compound; space group; method; remark; formation energy from the elements [eV/atom]
GeIrNb; P-42m; BLYP; doubtful: it includes the strain energy of another functional's geometry; -0.4
As2Ga3P; C2/c; HSE06; doubtful: it includes the strain energy of another functional's geometry; 0.0
Cs3SeTaTe3; R3m; PBEsol; -; -0.9
BaCoGe2Pb; I4mm; r2SCAN; -; -0.2